First-principles data

formula & symmetry & system & functional & result \\
\hline
orthorhombic InPd$_3$ & Pmmn & Mg substituting for In (Mg$_{\mathrm{In}}$), 1 in 8 & HISS & density of states within about 0.4 eV of the Fermi energy 0.251 states/eV per atom \\
orthorhombic Ga$_{12}$FeMn & Amm2 & - & r2SCAN & a-axis length 8.945 Å; lattice constant b 7.387 Å; lattice parameter c 6.493 Å \\
tetragonal Cu$_3$Au$_4$ & I4/mmm & - & PET-OMat-S (machine-learned potential) & lowest ω$_{opt}$(Γ) (< 0 if imaginary) 44.92 cm^-1 \\
(001) orthorhombic ZnSr surface & Pnma & 15.5 Å film & WC & density of states within about 0.2 eV of the Fermi energy 0.887 states/eV per atom \\
rhombohedral ordered In$_{0.5}$Ga$_{1.5}$NSb & R3m & neutral Ga vacancy defect (Vac$_{\mathrm{Ga}}$) (next to 4 Sb), 32-atom cell, from the pure elements & PET-OMat-S (machine-learned potential) & defect formation enthalpy ΔH$_f$ -1.0 eV \\
InAl2N3 & Cc & - & GW (G0W0 from r2SCAN) & calculated lowest direct band-gap energy E$_{dir}$ 3.461 eV \\
gamma-molybdenum monocarbide & - & Pt substituting for Mo (Pt$_{\mathrm{Mo}}$), 1 in 18 & PBEsol+DMFT & maximum PM-phase persistent d-shell moment 0.109 μ_B; largest instantaneous d-electron local moment 1.710 μ_B \\
Ta3W2Ru & P4/mmm & (110) surface, 9.0 Å film & vdW-DF2 & work function φ 4.9 eV \\